DFT results

CdHg3ZnS5 (R3m) by r²SCAN+rVV10 → volume 24.2 Å³/atom
HfAuAl (F-43m), +0.5% biaxial strain in the (001) plane by LDA → volume 19.7 Å³/atom
AgZn4 (C2/m) by optPBE-vdW → volume 16.0 Å³/atom
tetragonal Ca2SeTe (P4/mmm, #123) by PET-OMAD-S (machine-learned potential) → volume 28.3 Å³/atom
Ti6Ga2C (P4/mmm), -1% uniaxial strain along [001] by HSE06 → volume 14.9 Å³/atom
TaW3Mo2 (Cmm2) by HSE06 → volume 16.0 Å³/atom
ScZr3C (Pm-3m) by r2SCAN → volume 20.0 Å³/atom
trigonal Ti4CAs2N (P-3m1, #164) by r2SCAN → volume 13.0 Å³/atom